Calculations on triclinic BeAl₂Te₃Se in P1 with GGA-PBEsol yield a cell volume per atom of 27 Å^3/atom.
Calculations on cubic TiFeNiAl in F-43m (+1.5% biaxial strain in the (001) plane) with GGA-PBEsol yield a cell volume per atom of 12 Å^3/atom.
Calculations on triclinic Pt₂Te₂ClF₃ in P1 with r²SCAN+rVV10 yield a cell volume per atom of 20 Å^3/atom.
Calculations on rhombohedral LiTaSe₃ in R3c with MACE-MPA-0 (machine-learned potential) yield a cell volume per atom of 22 Å^3/atom.